Computed values

Within r²SCAN+rVV10, ThRe2N6 in C2/m (no spin) is found to have a mean atomic volume of 13.7 Å3/atom.

Within DFT (r2SCAN), orthorhombic Zr4Si3As4Te in Pmm2, No. 25 is found to have a mean atomic volume of 19.1 Å3/atom.

orthorhombic Mg4TiN4 (magnesium titanium nitride) in Cmcm, No. 63 was studied in DFT (r2SCAN), where its shear modulus μ equals 62 GPa and its Young's modulus (Y) equals 162 GPa.

Within DFT (r2SCAN), monoclinic SrHf12C3N12 in C2/m, No. 12 is found to have a mean atomic volume of 13.8 Å3/atom.

Within DFT (r2SCAN), tetragonal Ru-Ga compound RuGa3 in P42/mnm, No. 136 is found to have a compression modulus of 123 GPa.

Within hybrid DFT (HSE06), monoclinic Sc7HfV7O29(CO3) in Cm, No. 8 is found to have a mean atomic volume of 11.6 Å3/atom.

monoclinic SnV11S16 (tin vanadium sulfide) in P2/m, No. 10 was studied in DFT (r2SCAN), where its ΔH_f equals -1.22 eV atom⁻¹.

Within DFT (r2SCAN), Ca13Bi3Se4I9 in R3 is found to have a ρ of 4.29 g/cm³, a formation energy with respect to competing phases of 48 meV atom⁻¹ and an E_coh per atom of 3.66 eV atom⁻¹.